| formula | case | method | remark | lower limit of the common logarithm of the Cu(111)-to-Al2O3 uptake-rate ratio at 150 °C | lower limit of the common logarithm of the Cu(111)-to-Al2O3 uptake-rate ratio at 250 °C | lower limit of the common logarithm of the Cu(111)-to-Al2O3 uptake-rate ratio at 350 °C | upper limit of log10 of the uptake rate on Cu(111) over that on Al2O3 at 150 °C | upper limit of log10 of the uptake rate on Cu(111) over that on Al2O3 at 250 °C | upper limit of log10 of the uptake rate on Cu(111) over that on Al2O3 at 350 °C |
|---|---|---|---|---|---|---|---|---|---|
| bare Cu(111) vs. a-Al2O3 (7.2 OH/nm²) | initial uptake of HfCl4 after the inhibitor acetic acid (100 Pa; a full layer wherever it stays), precursor at 10 Pa | transition-state theory on rev-vdW-DF2//r2SCAN+rVV10 (no better than guessing on published processes) | this method missed its lab check on sticking probabilities; first steps on ideal surfaces, not a film's selectivity; one patch of a glass that a learned potential made; the limits are for a further step that takes 1 s or no time; the slab has a lower form; this approach missed its lab check on selectivity; uptake on Al2O3 is rough; uptake on Cu(111) is rough | -0.2 | 11.0 | 0.1 | 26.1 | 23.6 | 23.8 |